Computed values

With r2SCAN + harmonic transition-state theory, we obtain for a Si dangling bond (Si₂Ge back-bonds) near the interface of SiO₂ with Si₀.₅Ge₀.₅(001) strained to the Si lattice (0.8 Å into the Si0.5Ge0.5 from interface 2, total charge 0, reaction: Si-H + H′2 → Si-H′ + HH′) (remark: one path at one site in one model; only H's modes are counted; no tunnelling; the same calculation in HSE06 missed its lab check) a deuterium kinetic isotope effect (k_H/k_D) on the forward rate constant at 125 °C of 2.5, a deuterium kinetic isotope effect (k_H/k_D) on the forward rate constant at 400 °C of 2.2, a KIE (k_H/k_D) of the reverse reaction at 125 °C of 2.8 and a KIE (k_H/k_D) of the reverse reaction at 400 °C of 2.3.

Calculations on a Ga(As) center in gallium(III) arsenide (net spin 1 μB at charge -1 and 0 μB at charge -2) with r2SCAN + one-dimensional multiphonon theory with HSE06 coupling (remark: such values missed their lab check badly, and real capture can be far faster) yield an electron-capture cross section of the -1 charge state at 300 K, direct multiphonon process of 2.6e-18 cm².

Calculations on a C atom (bonded to 3 H and Si, and to Si of the surface) of intact adsorbed SiMe4 on pristine (0001) facet of β-phase Si₃N₄ (coverage 0.67 per nm²) with PBEsol ΔSCF on r2SCAN+rVV10 geometries (remark: its lab check passed, but had no case like this; the surface is metastable, as it has a lower form; at best metastable, as a reacted form is lower) yield a C 1s binding energy (referenced to the vacuum level of the adsorbate-free surface, calibrated to one measured line) of 290.40 eV.

With PBEsol ΔSCF on r2SCAN+rVV10 geometries, we obtain for an O atom (in a molecule with no bond to the surface; bonded to H and C; accepting an H bond from O, donating an H bond to O) of intact adsorbed iPrOH on (0001) face of low quartz (α-SiO₂), terminated by geminal silanols at 9.7 per nm² (coverage 0.70 per nm²) (remark: its lab check passed, but had no case like this) an O 1s binding energy (referenced to the vacuum level of the adsorbate-free surface, calibrated to one measured line) of 538.25 eV and an O 1s core-level shift with respect to the substrate line of 0.27 eV.